First-principles data

| formula | system | theory | remark | harmonic ν(O-H) [cm-1] | O–H bond distance [Å] | Bader atomic charge of H [e] |
|---|---|---|---|---|---|---|
| interstitial H in amorphous In2O3 (in cells of 150 atoms) | charge -1, hydroxyl O bonded to In at 2.09 and 2.16 Å, next O at 2.24 Å from H | DFT-r2SCAN | a learned potential made the glass; this method's wavenumbers just missed their lab check | 3692 | 0.968 | 0.58 |
| interstitial hydrogen in amorphous indium silicon oxide (In:Si = 14:1) | q = -1, H attached to an O that binds In at 2.12 Å, 2.29 Å and 2.31 Å, with the second-nearest O 1.56 Å from H | DFT-r2SCAN | a learned potential made the glass; this method's wavenumbers just missed their lab check | 2893 | 1.003 | 0.62 |
| hydrogen interstitial defect in amorphous In-Si-Zn oxide of metal composition In:Si:Zn = 3:1:2 | charge +1, hydroxyl O bonded to Zn at 2.07 Å and In at 2.19 and 2.27 Å, next O at 1.85 Å from H | DFT-r2SCAN | a learned potential made the glass; this method's wavenumbers just missed their lab check | 3503 | 0.979 | 0.61 |
| interstitial H in amorphous In-W-Zn oxide (In:W:Zn = 3:1:2) | charge -1, as a hydroxyl whose O is bonded to In at 2.12 Å, In at 2.37 Å, In at 2.38 Å, with the next O 1.66 Å from H | DFT-r2SCAN | a learned potential made the glass; this method's wavenumbers just missed their lab check | 2967 | 1.003 | 0.62 |
| interstitial hydrogen in amorphous indium tin oxide (In:Sn = 9:1) | q = -1, H attached to an O that binds In at 2.17 Å, 2.20 Å and 2.50 Å, with the second-nearest O 1.72 Å from H | DFT-r2SCAN | a learned potential made the glass; this method's wavenumbers just missed their lab check | 3145 | 0.992 | 0.60 |
| interstitial H in amorphous In-Ti oxide (In:Ti = 5:1) | charge +1, as a hydroxyl whose O is bonded to In at 2.22 Å, In at 2.22 Å, In at 2.24 Å, with the next O 1.62 Å from H | DFT-r2SCAN | a learned potential made the glass; this method's wavenumbers just missed their lab check | 2965 | 1.002 | 0.61 |
| interstitial hydrogen in amorphous indium tin oxide (In:Sn = 1:1) | -1 charge state, In–OH–Sn hydroxyl, d(In–O) = 2.07 Å, d(Sn–O) = 2.20 Å, d(H···O) = 1.65 Å to the next O | DFT-r2SCAN | a learned potential made the glass; this method's wavenumbers just missed their lab check | 3210 | 0.988 | 0.61 |
| interstitial hydrogen in amorphous indium hafnium oxide (In:Hf = 5:1) | charge -1, hydroxyl O bonded to Hf at 2.19 Å and In at 2.27 and 2.33 Å, next O at 2.02 Å from H | DFT-r2SCAN | a learned potential made the glass; this method's wavenumbers just missed their lab check | 3672 | 0.969 | 0.60 |
| interstitial hydrogen in amorphous indium niobium oxide (In:Nb = 5:1) | q = +1, H attached to an O that binds In at 2.14 Å, 2.16 Å and 2.39 Å, with the second-nearest O 1.96 Å from H | DFT-r2SCAN | a learned potential made the glass; this method's wavenumbers just missed their lab check | 3405 | 0.981 | 0.59 |
| interstitial hydrogen in amorphous indium tungsten oxide (In:W = 14:1) | q = -1, H attached to an O that binds In at 2.19 Å, 2.19 Å and 2.44 Å, with the second-nearest O 2.05 Å from H | DFT-r2SCAN | a learned potential made the glass; this method's wavenumbers just missed their lab check | 3485 | 0.979 | 0.60 |
| interstitial hydrogen in amorphous indium silicon oxide (In:Si = 5:1) | q = +1, H attached to an O that binds In at 2.19 Å, 2.27 Å and 2.30 Å, with the second-nearest O 2.21 Å from H | DFT-r2SCAN | a learned potential made the glass; this method's wavenumbers just missed their lab check | 3690 | 0.969 | 0.57 |
| interstitial H in amorphous In-Sn-Zn oxide (In:Sn:Zn = 3:1:2) | charge -1, as a hydroxyl whose O is bonded to In at 2.16 Å, In at 2.17 Å, In at 2.28 Å, with the next O 1.29 Å from H | DFT-r2SCAN | a learned potential made the glass; this method's wavenumbers just missed their lab check | 1976 | 1.059 | 0.63 |